(21-30) Cd(SH)Br surface [P6_3mc]; r²SCAN+rVV10; specific surface energy: 0.32 J/m²
Ca3Sc8In3S16 [R-3m]; r²SCAN+rVV10; bulk modulus K: 54 GPa
Heusler Rh2MnSn [Fm-3m]; r2SCAN meta-GGA; ΔEf: -0.60 eV per atom
(H2S)(As4S4) [P-1], no spin; r²SCAN+rVV10; volume per atom: 22.8 Å^3/atom
TiTaAuN [P-3m1]; DFT (PBEsol); modulus of rigidity: 66 GPa; modulus of elasticity in tension: 180 GPa
Ba2ZnNiO5 [Amm2]; r²SCAN+U (remark: the crystal is unstable); O2 release energy: 0.86 eV per molecule
wülfingite (zinc hydroxide); r2SCAN meta-GGA; density: 3.18 g cm⁻³; ΔE vs. competing phases: 1 meV atom⁻¹; atomisation energy per atom: 3.63 eV per atom; vs experiment: density = 3.053 g/cm³ (orthorhombic, 298 K)
(011) B19 WIr surface [Pmma]; r2SCAN meta-GGA; specific surface energy: 3.08 J/m²
BaLa2Ni6B6C3 [I4/mmm]; r2SCAN meta-GGA; density: 6.71 g cm⁻³; ΔE vs. competing phases: 95 meV atom⁻¹; atomisation energy per atom: 5.77 eV per atom; density of states at the Fermi level: 0.36 per eV per atom
CsTaP2 [C2/c], (100) surface; r2SCAN meta-GGA; specific surface energy: 0.20 J/m²
Zn3Ga2Sn2SiN8 [Pc]; r2SCAN meta-GGA; modulus of rigidity: 90 GPa; modulus of elasticity in tension: 231 GPa
Ag8BiIn8Te7S7At [P1]; HSEsol; magnetization M: 0.00 μB per atom